Calculated properties

r2SCAN run on VCr3MgSe8 (R3m, No. 160), at the lattice parameters of MgCr3VS8 finished: mean nearest-neighbour distance = 2.390 Å, mean first-shell distance at the Se site = 2.444 Å
r²SCAN+rVV10 run on Cd3Zn3SeTe5 (P3m1) finished: effective mass of electrons = 0.12 m₀
r²SCAN+D3(BJ) run on AsNO2F6 (C2/m, No. 12), under 1 GPa finished: V/N = 11.6 A^3/atom
evGW0@r²SCAN run on CsNa2TaSe3O (Cm) finished: computed min. direct gap = 4.764 eV